According to optB88-vdW, LiCaRuGa3 in R3m, No. 160 (remark: doubtful: it includes the strain energy of another functional's geometry) has an energy of mixing from Ca2RuGa3 and Li2RuGa3 in the R-3m structure of -1.145 meV/atom.